Computed values

HISS run on interstitial H near the a-Al2O3/a-InGa3Zn2O8 interface, 1.3 Å from interface 2 in a-InGa3Zn2O8, bonded to 1 O for q = +1 and to 1 Ga + 1 In for q = -1 (remark: one site in one model; one charge is only metastable; the glass itself may hold the carrier; not converged with the cell's size; its depth differs with its charge; the same calculation in HSE06 missed its lab check) finished: thermodynamic charge-state transition energy (+1/-1) measured from the valence band top of amorphous InGa3Zn2O8 = 4.42 eV
HSE run on V_O + 2 H near the a-HfO2/a-InGa3Zn2O8 interface, 0.1 Å from interface 2 on the amorphous HfO2 side (remark: one site in one model; a metastable level; the passivant doesn't stay bonded at the defect; includes a wider rearrangement of the stack; this method missed its lab check) finished: thermodynamic charge-state transition energy (+3/+2) measured from the valence band top of amorphous InGa3Zn2O8 = 1.64 eV